r2SCAN gives W31Cd [Fm-3m] a magnetic moment per atom of 0.0 Bohr magnetons per atom.